First-principles data

ZrSiO4 (I41/amd), La on Zr's site next to N on O's site, in its lowest form at each charge
functional: HSE06
remark: the pair may not be bound; the supercell may bias an open shell's anisotropy; not checked against measurements
thermodynamic transition level ε(-1/-2) relative to the valence band maximum at a hydrostatic volumetric strain of -1.5%: 2.960 eV
thermodynamic transition level ε(-1/-2) relative to the valence band maximum at a hydrostatic volumetric strain of +1.5%: 2.884 eV
thermodynamic transition level ε(-1/-2) relative to the valence band maximum under -2% biaxial strain in the (001) plane: 2.913 eV
thermodynamic transition level ε(-1/-2) relative to the valence band maximum under +2% biaxial strain in the (001) plane: 2.913 eV
ε(-1/-2) − E_VBM for the lowest-energy orientation under [100] uniaxial stress at -1% strain: 2.934 eV
ε(-1/-2) − E_VBM for the lowest-energy orientation under [100] uniaxial stress at +1% strain: 2.936 eV